First-principles data

## Hf5Fe4Ni (space group P4/mmm)
r²SCAN results
electron occupation of the 5d subshell per hafnium atom: 3.1
E$_F$-referenced center of mass of the occupied Hf 5d partial DOS: -2.47 eV
electron occupation of the 3d subshell per iron atom: 6.9
E$_F$-referenced center of mass of the occupied Fe 3d partial DOS: -1.66 eV
electron occupation of the 3d subshell per nickel atom: 8.8
E$_F$-referenced center of mass of the occupied Ni 3d partial DOS: -2.51 eV

## monoclinic ZrF$_4$
r2SCAN shifted to the HSE06 gap results
lowest photon energy with direct absorption coefficient α$_{dir}$ ≥ 1 μm⁻¹: 7.67 eV
calculated onset–gap separation (E$_{onset}$ − E$_{gap}$): 0.62 eV
lowest photon energy with direct absorption coefficient α$_{dir}$ ≥ 10 μm⁻¹: 8.27 eV
α$_{dir}$(589 nm): 0.00 per μm
ideal PCE at 0.5 μm absorber thickness (direct transitions only): 0.0 %

## Y3N2S (space group P63/mmc)
r²SCAN results
bare plasma frequency ω$_{pl}$: 3.56 eV
square root of the mean-square Fermi velocity: 6.55 ×10⁵ m/s
figure of merit ρ$_{0λ}$: 25.5 ×10⁻¹⁶ Ω m²
minimum plasma frequency: 0.90 eV
maximum plasma energy ħω_p: 4.32 eV
product of bulk resistivity and mean free path (ρ$_{0λ}$) along the optimal axis: 17.4 ×10⁻¹⁶ Ω m²

## Cu$_7$Pd$_5$ (space group C2/m)
r²SCAN results
DOS at the Fermi level: 0.32 per eV per atom

## FeVB$_3$ (space group Cmcm)
r²SCAN results
product of resistivity and electron mean free path along the least favourable axis: 32.6 ×10⁻¹⁶ Ω m²

## Ba3PtAu (space group Cmmm)
r²SCAN results
color coordinate L*: 71
CIELAB red-green coordinate a*: 0.00
b*: 36
C*$_{ab}$: 36

## NiAs-type FeN (space group P63/mmc)
HSE06 results
calculated energy gap: 0.00 eV

## Ti$_4$ScS$_8$ (space group R$\bar{3}$m)
r²SCAN results
400–700 nm absorption cross section per volume of a sphere in water in the small-particle limit: 17 μm²/μm³
700–1350 nm absorption cross section per volume of a sphere in water in the small-particle limit: 7.7 μm²/μm³

## SnPd$_6$La$_2$ (space group P$\bar{3}$m1)
r²SCAN results
average interband contribution to Im(ε) in the 800–2500 nm range: 28

## Bi2MnScO6 (space group C2/c)
r2SCAN+U results
rigidity modulus: 60.8 GPa
Young's modulus: 151 GPa
Poisson ratio (ν): 0.24
theoretical density: 7.80 g/cm3
incompressibility K: 90.3 GPa
universal anisotropy: 0.43

## Zn$_{11}$Yb (space group I4$_1$/amd)
r²SCAN results
incompressibility: 90 GPa

## ZnPt$_2$CaSr (space group Imm2)
r²SCAN results
bare plasma frequency ω$_{pl}$: 4.72 eV
square root of the mean-square Fermi velocity: 6.55 ×10⁵ m/s
figure of merit ρ$_{0λ}$: 15.3 ×10⁻¹⁶ Ω m²
minimum plasma frequency: 3.87 eV
maximum plasma energy ħω_p: 5.52 eV
product of bulk resistivity and mean free path (ρ$_{0λ}$) along the optimal axis: 11.4 ×10⁻¹⁶ Ω m²